Simulation summary

Hg2Tl4ClF3 (C222) was studied in DFT-PBEsol (remark: doubtful), where its ε_∞ (isotropic average) equals 5.659 and its mean long-wavelength refractive index equals 2.379.
Within PET-OMAD-S (machine-learned potential), NaAg3ZrSe4 (P-43m) is found to have an incompressibility of 34 GPa.
Within DFT (r2SCAN), GaAlAsSb (Pmm2) (at 4.5 GPa) is found to have a maximum distance from As to its first-shell neighbors of 2.455 Å and a ΔV/V_0 of -6.020 %.
Within optPBE-vdW, AlB2N3 (Imm2) (-0.5% uniaxial strain along [010]) is found to have a mean atomic volume of 7.4 Å3/atom.
SrZn2Ga3 (P6/mmm) was studied in DFT (r2SCAN), where its crystallographic density D_x equals 6.053 g/cm³, its average distance from each atom to its closest neighbor equals 2.758 Å, its a-axis lattice constant equals 5.714 Å, its c equals 4.147 Å and its average distance from the Zn site to its 6 nearest neighbors equals 2.650 Å.
NiSbO2 (C2221) was studied in DFT (r2SCAN), where its a-axis lattice constant equals 5.170 Å, its length of lattice vector b equals 8.566 Å, its c equals 4.926 Å, its crystallographic density D_x equals 6.469 g/cm³, its average distance from each atom to its closest neighbor equals 2.021 Å and its shortest O–X distance (X in the first shell) equals 2.020 Å.
CeNiGe3 (Fmm2) was studied in DFT (r2SCAN), where its net spin moment equals 0.20 μB/atom.
CaIrGaZn (R3m) was studied in hybrid DFT (HSE06) (remark: doubtful: it includes the strain energy of another functional's geometry), where its formation energy equals -0.43 eV per atom.
Within DFT-PBEsol, Mg2Zn2S3Te (P3m1) (at 2 GPa) is found to have a softest optical mode frequency at q = 0 (negative if unstable) of 31.03 1/cm.
Within PET-OMat-S (machine-learned potential), Zr2AuGa (I4/mmm) is found to have a formation energy of -0.52 eV per atom.
Within EAM (force field), AuAl (P-6m2) (remark: without LO-TO splitting) is found to have an ω_max(Γ) of 227 1/cm.
Within DFT (r2SCAN), Ga4SeSTe4 (P1) is found to have a formation energy of -0.51 eV per atom.
CaGaH5 (P21) (+2% biaxial strain in the (001) plane) was studied in BLYP+D3(BJ), where its theoretical band-gap energy equals 2.58 eV.
MgMo2Pt3 (P4/mmm) was studied in SevenNet-l3i5 (machine-learned potential) (remark: without LO-TO splitting), where its ω_max(Γ) equals 284 1/cm.
Within DFT-PBEsol, Nb3W5 (Im-3m) (remark: without LO-TO splitting) is found to have an ω_max(Γ) of 264 1/cm.
CuV2O4 (Fd-3m) was studied in PET-OMat-S (machine-learned potential) (remark: not the ground state), where its softest optical mode frequency at q = 0 (negative if unstable) equals -169.2 1/cm.